Calculated properties

When ordered Al1.5In4.5S7 in Pm, No. 6 is calculated with optB88-vdW (remark: doubtful: it includes the strain energy of another functional's geometry), the formation energy referenced to the P21/m phases of In6S7 and Al6S7 is 22.62 meV per atom.